formula & symmetry & functional & remark & result \\
\hline
HgZnS2 & Cm & r2SCAN+rVV10 & - & hole conductivity effective mass (directional harmonic mean) 0.266 m_e \\
AgCuZnSiTeSe3 & P1 & DFT (r2SCAN) & - & hole conductivity effective mass (directional harmonic mean) 0.336 m_e; highest Γ-point phonon frequency of the simulation cell 376.1 cm-1; formation energy referenced to the I$\bar{4}$ phases of AgCuZnSiSe$_{4}$ and AgCuZnSiTe$_{4}$ 11.44 meV per atom \\
orthorhombic FeAlGa & Fdd2 & r2SCAN+rVV10 & - & hole conductivity effective mass (directional harmonic mean) 0.272 m_e; formation energy referenced to the Fddd phases of FeAl$_{2}$ and FeGa$_{2}$ -24.92 meV per atom \\
trigonal ScInN$_{2}$ & P3m1 & DFT (LDA) & doubtful & hole conductivity effective mass (directional harmonic mean) 0.698 m_e \\
monoclinic K$_{2}$PbBr$_{4}$ & C2/m & rev-vdW-DF2 & doubtful: it relaxed to a cell whose proportions differ from the given one's by over 8% & hole conductivity effective mass (directional harmonic mean) 1.425 m_e; isotropic shear modulus μ (Hill approximation) 6.52 GPa; Hill-averaged Young's modulus 16.79 GPa; ν (Hill average) 0.288; polycrystalline longitudinal elastic wave velocity v$_{l}$ 2.329 km/s \\
monoclinic barium yttrium tantalate & C2/m & hybrid DFT (HSE06) & doubtful & hole conductivity effective mass (directional harmonic mean) 1.929 m_e \\
hexagonal MoW$_{3}$N$_{8}$ & P$\bar{6}$m2 & r2SCAN+rVV10+SOC & - & hole conductivity effective mass (directional harmonic mean) 0.387 m_e; formation energy referenced to the P$\bar{6}$m2 phases of MoN$_{2}$ and WN$_{2}$ -1.395 meV per atom \\
rhombohedral LiFeHf$_{2}$O$_{6}$ & R3 & vdW-DF-cx+U & doubtful & hole conductivity effective mass (directional harmonic mean) 2.091 m_e \\
rhombohedral RbMg$_{4}$P$_{2}$Bi & R$\bar{3}$m & DFT (r2SCAN) & - & hole conductivity effective mass (directional harmonic mean) 0.249 m_e \\
orthorhombic La$_{4}$O$_{4}$TeS & Cmmm & DFT (r2SCAN) & - & hole conductivity effective mass (directional harmonic mean) 0.706 m_e; highest Γ-point phonon frequency of the simulation cell 537.9 cm-1; formation energy referenced to the I4/mmm phases of La$_{2}$O$_{2}$Te and La$_{2}$O$_{2}$S 19.93 meV per atom \\
orthorhombic BeHg$_{2}$Te$_{3}$ & Cmc2$_{1}$ & HISS & - & hole conductivity effective mass (directional harmonic mean) 0.221 m_e \\
monoclinic Li$_{2}$MgSnS$_{4}$ & P2/m & DFT (r2SCAN) & doubtful & hole conductivity effective mass (directional harmonic mean) 0.813 m_e \\